Calculated properties

At the r²SCAN+rVV10 level, TiW(111) [bcc (111)] on top of WSi2(110), coincidence cell 2 shows a W_sep of 4.72 J m-2, a d_min (film–substrate) of 2.37 Å and an interfacial contact potential of -0.999 eV. According to r²SCAN+rVV10 with HSE06 band edges, Fd-3m MgCu2(111) on Pm-3m BaSnO3(100), fit 2 (remark: this method failed a lab check: a barrier's change between two metals on one substrate) has an n-SBH of -0.446 eV and a p-SBH of 3.03 eV. At the HSE06+SOC level, Si0.1875Ge0.8125/Si0.1875Ge0.71875Sn0.09375 on Si0.125Ge0.875(001) shows a CBO (Si0.1875Ge0.71875Sn0.09375 − Si0.1875Ge0.8125) of -0.00779 eV, a VBO (Si0.1875Ge0.8125 − Si0.1875Ge0.71875Sn0.09375) of -0.188 eV, a calculated energy gap of Si0.1875Ge0.8125 of 0.892 eV and a calculated energy gap of Si0.1875Ge0.71875Sn0.09375 of 0.696 eV. At the DD-r²SCANH level, alpha-quartz SiO2 shows an Eg^dir − Eg (DD-r2SCANH) of 0.31 eV.